rev-vdW-DF2 run on atomic H adsorbed on Si-terminated TaSi2(10-12) precovered with 6.5 I per nm², 1.53 nm² cell (remark: the surface itself rearranges; the search may have missed a lower arrangement of the layer) finished: shortest bond from adsorbate H to surface Ta = 1.91 Å
r²SCAN on HSE06 geometries run on hafnium(IV) silicate in I4_1/amd, Ti–vacancy complex (Ti(Hf)–V(O)), charge -2, spin 1, about Cs symmetry, nucleus: Hf with 7 O at 2.07 to 2.27 Å, 3.28 Å from the atom with the most spin (remark: hardly checked against measurements for such a metal; the isotropic part lacks core polarization) finished: isotropic ¹⁷⁷Hf hyperfine coupling a = 8.84 MHz, axial ¹⁷⁷Hf hyperfine coupling b (A∥ = a + 2b) = 1.56 MHz
HSE06 ΔSCF run on nitrided SiO2 film on the polar 4H-SiC surfaces, O atom (bonded to 2 Si at 1.59 to 1.61 Å with an angle of 138°; 4.2 Å from the defect's centre; 3.0 Å into the amorphous SiO2 from the interface at the Si face (0001) of 4H-SiC) at interstitial H (charge +1; 1.4 Å into the amorphous SiO2 from the interface at the Si face (0001) of 4H-SiC) in a stack (remark: atoms' shifts narrowly missed their lab check; one small model of the interface) finished: core-level O 1s binding-energy shift (relative to the mean line inside the amorphous SiO2 without the defect) = 0.14 eV
RPBE//rev-vdW-DF2 run on surface reaction Hf(CH3)2* → Hf(CH3)* + CH3* on the Si termination of HfSi(210) indexed with b < c < a finished: activation barrier from the adsorbed reactant = 1.47 eV
rev-vdW-DF2 run on bare (0001)-oriented α-Al2O3 substrate, ordered monolayer of the carboxylic acid C7HF5O2 (R-COOH → RCOO* + H*, R = pentafluorophenyl, H* on a surface anion), 2.56 molecules per nm², 1 per cell finished: mean number of bonds to the surface = 1 per molecule, bond length from the molecule's O to the surface's Al = 1.83 Å
PBEsol ΔSCF on HSE06 geometries run on Si4O5N2 on Si(001), O atom (bonded to 2 Si at 1.61 to 1.67 Å with an angle of 168°; 4.8 Å from the defect's centre; 0.5 Å into the amorphous Si4O5N2 from the interface) at an O vacancy with added H (charge -1; 2.1 Å into the amorphous Si4O5N2 from the interface) in a stack (remark: atoms' shifts narrowly missed their lab check; one small model of the interface) finished: core-level O 1s binding-energy shift (relative to the same atom without the defect) = -0.39 eV, initial-state part of the O 1s shift (relative to the same atom without the defect) = -0.38 eV, final-state (screening) part of the O 1s shift (relative to the same atom without the defect) = -0.01 eV
HSE06 run on rutile germanium(IV) oxide, Au on the Ge site, net spin 1 μB at charge 0 and 2 μB at charge -1 finished: mass-weighted displacement ΔQ between the charge states (0/-1) = 1.26 amu^½ Å, largest displacement of an atom between the charge states (0/-1) = 0.11 Å
r²SCAN ΔSCF run on TiN(111)/orthorhombic Hf0.5Zr0.5O2/TiN(111) stack, added O atom (bonded to 3 Ti at 2.20 to 2.27 Å and 2 Zr at 2.23 to 2.34 Å; 1.4 Å outside the electrode's outer plane that the polarization points towards) at interstitial O (1.4 Å outside the electrode's outer plane that the polarization points towards) in a stack (remark: atoms' shifts narrowly missed their lab check; one small model of the interface; the stack's own moments are left out; the oxide's binding energies are probably too high) finished: core-level O 1s binding energy (from the Fermi level, calibrated to one measured line) = 531.38 eV
rev-vdW-DF2//r²SCAN+rVV10 run on amorphous Si2N2O with 1.7 NH2, 3.4 OH and 3.4 NH per nm², etch step (*NH)(*O)SiF2 + HF(g) → (*NH)SiF3 + *OH (HF breaking the Si-O back bond; once the site has reacted with 1 HF), at the Si that starts bonded to F at 1.58, F at 1.60, O at 1.62 and N at 1.68 Å, whose 1.62 Å bond breaks, 1.18 nm² cell (remark: r2SCAN+rVV10 missed its lab check on barriers; a higher saddle may lie on the way; its edge-sharing tetrahedra may be unusually reactive; one patch of a glass that a learned potential made; one site of one small amorphous model; the surface is metastable, as it has a lower form) finished: activation barrier (from the adsorbed state) = 1.83 eV, transition-state energy (relative to the separated reactants) = 0.84 eV, reverse barrier = 1.03 eV
PBEsol run on gadolinium-doped Hf0.75Zr0.25O2 in the polar Pca2_1 phase, Gd on 6.25% of cation sites with compensating V_O on 1.56% of O sites, stress-free, one quasi-random Hf23Zr7Gd2O63 cell (remark: not checked against measurements) finished: Hill bulk modulus = 208 GPa, Hill shear modulus = 101 GPa
r²SCAN+rVV10 run on monoclinic (P21/c) ZrO2 with Y on 12.5% of the cation sites, Si on 6.25% of the cation sites and compensating vacancies on 3.12% of the O sites, stress-free, one quasi-random Zr26Y4Si2O62 cell (remark: the monoclinic phase is strongly distorted) finished: mean static permittivity (at fixed strain) = 19.3, lowest principal static permittivity (at fixed strain) = 16.6, middle principal static permittivity (at fixed strain) = 19.0, highest principal static permittivity (at fixed strain) = 22.2
RPBE//r²SCAN+rVV10 run on rearranged form of bare C54-TiSi2(001), after adsorbing 15.3 O per nm², removal of one surface atom as TiO2(g), 1.57 nm² cell (remark: not checked against measurements; a rebuilt layer, which a real surface needn't reach; an upper bound) finished: removal energy (at the easiest site found, with any ligands taken from the surface) = 6.23 eV
CCSD(T)//ωB97X-D3(BJ) run on bimolecular gas-phase abstraction step CF3 + SiH3N(CH3)2 → CHF3 + SiH2N(CH3)2 finished: reaction enthalpy at 298 K = -73.5 kJ/mol
r2SCAN run on wurtzite gallium mononitride in P6_3mc, B–Be complex (B(Ga)–Be(i)), charge +2, Cs symmetry, local vibrational mode: the 8th highest of 13, mostly of atoms other than the defect's B and Be, in a phonon gap finished: share of the mode's kinetic energy (on an N 1.55 Å from the defect's B) = 0.41, share of the mode's kinetic energy (on an N 1.56 Å from the defect's B) = 0.36, share of the mode's kinetic energy (on the defect's Be) = 0.08, share of the mode's kinetic energy (on an N 1.64 Å from the defect's Be) = 0.04
HSE06 on r²SCAN geometries run on amorphous In-Ga-Zn-O (In:Ga:Zn = 3:1:2), O atom (bonded to 3 In and 1 Zn; 3.94 Å from the defect) at an O vacancy holding two H (charge 0; as two H on metals; the missing O was bonded to 2 In, 1 Ga and 1 Zn; nearest metals In at 2.0 Å, In at 2.2 Å, Ga at 2.3 Å, Zn at 2.8 Å and Ga at 3.3 Å) (remark: such values missed their lab check; a learned potential made the glass; includes a lasting rearrangement of the glass) finished: quadrupole coupling C_Q of ¹⁷O = 1.54 MHz
HSE06 run on rutile tin(IV) oxide, Ca on the Sn site, charge 0, spin 1, about C2v symmetry, nucleus: Sn with 6 O at 1.99 to 2.08 Å, 4.78 Å from the atom with the most spin, mean of 2 alike (remark: the isotropic part lacks core polarization) finished: principal ¹¹⁹Sn hyperfine value (smallest in size) = 6.07 MHz, principal ¹¹⁹Sn hyperfine value (middle in size) = 6.21 MHz, principal ¹¹⁹Sn hyperfine value (largest in size) = 6.44 MHz
r2SCAN run on amorphous Ga-Zn-O with Ga:Zn = 1:2, Zn atom (bonded to 4 O; 3.98 Å from the defect) at an O vacancy (charge +2; the missing O was bonded to 1 Ga and 2 Zn; nearest metals Zn at 1.8 Å, Ga at 1.9 Å, Zn at 2.2 Å, Ga at 3.1 Å and Zn at 3.4 Å) (remark: not checked against measurements; a learned potential made the glass; includes a lasting rearrangement of the glass; without the cell's charged background, about 0.2 eV higher per unit of positive charge; with the core hole its sign may differ) finished: initial-state Zn 1s binding-energy shift (relative to its element's mean in the defect-free film) = 0.04 eV, initial-state Zn 1s binding-energy shift (relative to the same atom without the defect) = 0.37 eV
HSE06 on r²SCAN geometries run on amorphous In-Ga-O with In:Ga = 3:1, O atom (bonded to 1 In and 2 Ga at 1.83 to 2.09 Å), defect-free, quenched sample 7 (remark: such values missed their lab check; a learned potential made the glass) finished: quadrupole coupling C_Q of ¹⁷O = 5.28 MHz
HSE06 ΔSCF on r²SCAN+rVV10 geometries run on HfO2(-111) (monoclinic, fluorinated, F coverage 18.3 nm⁻²), C atom (bonded to H, O and 2 C) of intact adsorbed AlMe2(OiPr), coverage 0.76 per nm² (remark: not checked against measurements; the surface is metastable, as it has a lower form; a bond of the surface opens) finished: core-level C 1s binding-energy shift (relative to C bonded to H, O and 2 C in gaseous AlMe2(OiPr)) = 2.02 eV
DD-PBE0 on HSE06 geometries run on diamond-cubic germanium in Fd-3m, substitutional Co dopant, at the measured lattice, charge 0, spin 1/2, about C3v symmetry, nucleus: Ge with 4 Ge at 2.44 to 2.45 Å, 6.17 Å from the atom with the most spin, mean of 3 alike (remark: may be spin-contaminated) finished: net spin on the atom (in its Voronoi cell) = 0.012 electrons
PBEsol on rescaled r²SCAN geometries run on copper in Fm-3m, free-standing 3.1 nm thick (111) film, 15 atomic layers, with 9 O atoms/nm² adsorbed in an ordered layer on the top face, 300 K, current along [10-1] (remark: not checked against measurements; functionals differ widely on its moments) finished: ballistic conductance per width = 34.6 G₀/nm, ballistic conductance per cross-sectional area = 0.868 ×10¹⁵ S/m², ratio to the bulk's ballistic conductance per area = 0.734, ratio to the bulk's conductivity (at the same constant relaxation time) = 0.555, ratio to the clean film's ballistic conductance (along the same crystal direction) = 0.738
r²SCAN ΔSCF run on amorphous In-Ga-Zn-O (In:Ga:Zn = 1:3:2), In atom (with a share of the trapped electrons; neighbours O at 2.08, 2.16, 2.24 and 2.33 Å; nearest metal In at 2.91 Å; 1.9 Å from the defect) at an O vacancy with one H 2.5 Å away (charge -1; as H on metal; the missing O was bonded to 2 In, 1 Ga and 1 Zn; the metals nearest to the vacant site are In at 1.8 Å, In at 1.9 Å, Ga at 2.3 Å, Zn at 2.5 Å and Zn at 3.7 Å) (remark: not checked against measurements; a learned potential made the glass; metals trap two of the electrons, and in HSE06 such forms are almost never as stable as charge +1; without the cell's charged background, about 0.2 eV higher per unit of positive charge) finished: core-level In 3d binding-energy shift (relative to its element's mean in the defect-free film) = -0.35 eV
transition-state theory on rev-vdW-DF2 on r²SCAN+rVV10 geometries run on one fluorine atom on suspended defect-free monolayer 1H-MoS2 (remark: not checked against measurements; bonds of the sheet break open; the atom probably desorbs more easily than it passes; rough, by a factor of ten or more; no tunnelling) finished: log10 of the rate of crossing the barrier through the sheet in s⁻¹ (from where it lands, 25 °C) = -41.4, log10 of the rate of crossing the barrier through the sheet in s⁻¹ (from where it lands, 400 °C) = -11.8
RPBE run on stepped V(110) surface with a single Pt adatom at a close-packed step (remark: the same calculation in r2SCAN+rVV10 missed its lab check on barriers) finished: hopping barrier along the step's foot = 0.421 eV, Ehrlich-Schwoebel barrier by a hop (descent saddle less terrace saddle) = 0.875 eV, Ehrlich-Schwoebel barrier by exchange (descent saddle less terrace saddle) = 0.073 eV
r²SCAN+rVV10 run on amorphous SiCN:H with a hydrogen content of 21 at.% (simulation cell Si46N32C26H28), reaction Si-H + H2 → Si-H + H2 of one molecule with one Si-H bond, at one 1.46 Å bond picked for a low product, with the attacked Si bonded to 1 H, 2 N and 1 C, and the leaving H to 1 Si (remark: the glass is a bond-switching model; this glass's gap and easiest reactions may be those of defects; an exchange, so it measures only a rearrangement of the glass) finished: zero-point correction to the reaction energy (from the free gas and the empty glass, with the by-product removed to the gas) = 0.00 eV
r²SCAN+rVV10 run on shorted parallel-plate capacitor made of (0001)-oriented WZ Al0.86B0.14N and (111)-oriented, silicon-terminated NiSi2 electrodes, 8 cation planes thick, ordered alloy with zigzag chains of the rarer cation, fluorite-type NiSi2 strained to fit the film, abrupt single-domain model (remark: not checked against measurements; the electrode is strained by up to 5.8%; an electrode reconstructed) finished: out-of-plane polarization in the film's middle as a share of the bulk's = 102 %
r²SCAN+rVV10//rev-vdW-DF2 run on reaction Ti(CH3)Cl3* + H* → TiCl3* + CH4* on Al-terminated Al3Ti(110) precovered with 17.1 H per nm², 1.4 nm² cell (remark: the same calculation in rev-vdW-DF2 missed its lab check on clean surfaces' barriers; the layer rearranges into a higher form than its reference, and a lower one may exist; the search may have missed a lower arrangement of the layer; it binds differently on the clean surface) finished: energy of the transition state less that on the clean surface, both relative to the gas = 0.64 eV
PBEsol run on amorphous InGaZnO4 with 6.9 OH per nm², band of the rock of CH3 bonded to Si (mixed with the antisymmetric Si-C stretch of CH3 bonded to Si; the 2nd highest in wavenumber of 3 such; 2 modes per cell) at the reacting site after the step O-H* + SiMe3(NMe2) → O-SiMe3* + HNMe2, 1.2 nm² cell (remark: not checked against measurements; one small patch, and a learned potential made the glass; the product may have lower forms) finished: infrared intensity (per cell, field normal to the surface) = 12 km/mol
LAK on r²SCAN geometries run on amorphous In-Ga-O with In:Ga = 2:1, O atom (bonded to 3 In and 1 Ga; 3.02 Å from the defect) at interstitial H (charge -1; as a hydroxyl; nearest metals Ga at 2.4 Å, In at 2.5 Å, In at 2.7 Å, In at 2.9 Å and In at 3.0 Å) (remark: such values missed their lab check; a learned potential made the glass; the structure isn't a minimum in HSE06; it may ionize in a larger cell; metals trap two of the electrons, and in HSE06 such forms are almost never as stable as charge +1) finished: quadrupole coupling C_Q of ¹⁷O = 2.73 MHz
PBE0-D3(BJ)//ωB97X-D3(BJ) run on gas-phase oxidative addition Pt(CH3)2(cod) + Cl2 → Pt(CH3)2(cod)Cl2, cod: 1,5-cyclooctadiene (remark: the same calculation in ωB97M-V missed its lab check on transition metals' reaction enthalpies; a species has a lower, rearranged form; a species has a lower isomer) finished: reaction enthalpy at 298 K = -157.6 kJ/mol
LAK on r²SCAN geometries run on amorphous Ga-Zn-O with Ga:Zn = 2:1, Zn atom (bonded to 5 O; 2.90 Å from the defect) at an O vacancy holding two H (charge 0; as two H on metals; the missing O was bonded to 2 Ga and 1 Zn; nearest metals Ga at 1.7 Å, Ga at 1.9 Å, Zn at 2.0 Å, Zn at 3.0 Å and Ga at 3.1 Å) (remark: such values missed their lab check; a learned potential made the glass) finished: quadrupole coupling C_Q of ⁶⁷Zn = -10.6 MHz
r²SCAN+rVV10 run on initially bare Rh(100), after adsorbing 10.5 S per nm², reaction S(g) → S(surface), 1.15 nm² cell (remark: this method missed its lab check; a rebuilt layer, which a real surface needn't reach; its electronic state is in doubt; r2SCAN+rVV10's magnetism here may be an artefact) finished: mean reaction energy (from zero up to this coverage) = -5.28 eV